Computed values

| Crystal | Space group | Theory | Result |
|---|---|---|---|
| Y$_{4}$AuZn$_{3}$ | No. 123 | r²SCAN | nearest neighbours (Y–Zn) 3.06 Å; nearest neighbours (Y–Au) 3.09 Å |
| Li8N2Po | I41md | r²SCAN | nearest neighbours (Li–N) 2.00 Å; nearest neighbours (Li–Po) 2.81 Å |
| Ca$_{4}$Pd$_{3}$Si | No. 25 | r²SCAN | nearest neighbours (Pd–Si) 2.40 Å; nearest neighbours (Pd–Pd) 2.72 Å; nearest neighbours (Ca–Pd) 2.97 Å |
| Tl2B4O7 | P-1 | r²SCAN | nearest neighbours (B–O) 1.36 Å; nearest neighbours (Tl–O) 2.47 Å |
| Y$_{3}$Zn$_{3}$Al | No. 12 | r²SCAN | nearest neighbours (Zn–Al) 2.53 Å; nearest neighbours (Zn–Zn) 2.57 Å; nearest neighbours (Y–Zn) 3.03 Å |
| MnTa$_{4}$Se$_{8}$ | No. 216 | r²SCAN | nearest neighbours (Mn–Se) 2.49 Å; nearest neighbours (Ta–Se) 2.53 Å |
| La$_{8}$GeTe$_{4}$S$_{3}$ | No. 166 | r2SCAN+rVV10 | nearest neighbours (La–S) 2.96 Å; nearest neighbours (La–Ge) 2.99 Å; nearest neighbours (La–Te) 3.25 Å |
| Fr$_{2}$KBr$_{3}$ | No. 164 | r2SCAN+rVV10 | nearest neighbours (K–Br) 3.34 Å; nearest neighbours (Fr–Br) 3.65 Å |
| BiCr(PO4)2 | P-3m1 | r2SCAN+U | nearest neighbours (P–O) 1.52 Å; nearest neighbours (Cr–O) 1.96 Å; nearest neighbours (Bi–O) 2.50 Å |
| Cs2KScAs2 | Ibam | r2SCAN+rVV10 | nearest neighbours (Sc–As) 2.69 Å; nearest neighbours (K–As) 3.28 Å; nearest neighbours (Cs–As) 3.68 Å |
| Li$_{3}$PrPm$_{2}$Te$_{6}$ | No. 12 | r2SCAN+rVV10 | nearest neighbours (Li–Te) 3.04 Å; nearest neighbours (Pm–Te) 3.14 Å; nearest neighbours (Pr–Te) 3.18 Å |
| Sr$_{2}$NiAs$_{3}$ | No. 69 | r²SCAN | nearest neighbours (Ni–As) 2.26 Å; nearest neighbours (Sr–As) 3.12 Å |
| CeEuTe$_{6}$ | No. 38 | r2SCAN+rVV10 | nearest neighbours (Te–Te) 3.09 Å; nearest neighbours (Ce–Te) 3.21 Å; nearest neighbours (Eu–Te) 3.22 Å |
| BaLaNi$_{4}$Si$_{2}$ | No. 187 | r²SCAN | nearest neighbours (Ni–Si) 2.36 Å; nearest neighbours (La–Ni) 2.87 Å; nearest neighbours (Ba–Ni) 3.19 Å |
| HoNi4Cd | F-43m | r²SCAN | nearest neighbours (Ni–Ni) 2.43 Å; nearest neighbours (Ni–Cd) 2.87 Å; nearest neighbours (Ho–Ni) 2.88 Å |
| CeRuB2 | Pnma, orthorhombic | r²SCAN | nearest neighbours (B–B) 1.72 Å; nearest neighbours (Ru–B) 2.25 Å; nearest neighbours (Ce–B) 2.71 Å |
| ZnGa$_{2}$ | No. 139 | r²SCAN | nearest neighbours (Zn–Ga) 2.81 Å |
| La$_{3}$Ir$_{2}$Pd$_{2}$Sn$_{4}$ | No. 71 | r²SCAN | nearest neighbours (Ir–Sn) 2.62 Å; nearest neighbours (Pd–Sn) 2.62 Å; nearest neighbours (La–Ir) 3.34 Å; nearest neighbours (La–Pd) 3.42 Å |
| Sr$_{3}$LaMn$_{4}$O$_{12}$ | No. 25 | r2SCAN+U | nearest neighbours (Mn–O) 1.88 Å; nearest neighbours (La–O) 2.56 Å; nearest neighbours (Sr–O) 2.60 Å |
| Ca$_{6}$As$_{2}$NS | No. 14 | r²SCAN | nearest neighbours (Ca–N) 2.40 Å; nearest neighbours (Ca–S) 2.73 Å; nearest neighbours (Ca–As) 2.95 Å |
| HfOs2 | P63/mmc | r²SCAN | nearest neighbours (Os–Os) 2.49 Å; nearest neighbours (Hf–Os) 3.02 Å |
| La3Zn2Ge | P-3m1 | r²SCAN | nearest neighbours (La–Zn) 3.12 Å; nearest neighbours (La–Ge) 3.22 Å |
| WGe2 | Pnma | r²SCAN | nearest neighbours (Ge–Ge) 2.53 Å; nearest neighbours (W–Ge) 2.58 Å |
| Y$_{3}$HfRh$_{4}$ | No. 123 | r²SCAN | nearest neighbours (Hf–Rh) 2.80 Å; nearest neighbours (Y–Rh) 2.92 Å |
| Sr8Pt2Au3 | Cmmm | r²SCAN | nearest neighbours (Sr–Pt) 3.19 Å; nearest neighbours (Sr–Au) 3.24 Å |
| VCrNi$_{14}$ | No. 123 | r²SCAN | nearest neighbours (Ni–Ni) 2.46 Å; nearest neighbours (Cr–Ni) 2.48 Å; nearest neighbours (V–Ni) 2.48 Å |
| ScNi$_{6}$Ge$_{4}$ | No. 187 | r²SCAN | nearest neighbours (Ni–Ge) 2.29 Å; nearest neighbours (Sc–Ge) 2.85 Å |
| Dy$_{2}$Zn$_{17}$ | No. 166 | r²SCAN | nearest neighbours (Zn–Zn) 2.51 Å; nearest neighbours (Dy–Zn) 3.06 Å |
| SmNiGe$_{2}$ | No. 63 | r²SCAN | nearest neighbours (Ni–Ge) 2.31 Å; nearest neighbours (Sm–Ge) 3.14 Å |
| Ni$_{5}$AgZn$_{6}$ | No. 65 | r²SCAN | nearest neighbours (Ni–Zn) 2.47 Å; nearest neighbours (Ag–Zn) 2.62 Å |
| RbPbMoF$_{6}$ | No. 74 | r2SCAN+U | nearest neighbours (Mo–F) 2.05 Å; nearest neighbours (Pb–F) 2.40 Å; nearest neighbours (Rb–F) 3.04 Å |
| Er$_{10}$Ru$_{10}$C$_{19}$ | No. 8 | r²SCAN | nearest neighbours (C–C) 1.36 Å; nearest neighbours (Ru–C) 2.07 Å; nearest neighbours (Er–C) 2.51 Å |